Calculated properties

We ran SevenNet-l3i5 (machine-learned potential) on a neutral bismuth antisite on the selenium site in bismuth(III) selenide (Bi2Se3) [R-3c] (supercell of 30 atoms, under selenium-rich conditions) and found that its formation energy E_f is 2.17 eV.
We ran DFT-PBEsol on Sc6ZnTe2 (10-10) [P-62m] (thickness t = 6.7 Å) and found that its work function φ is 3.32 eV.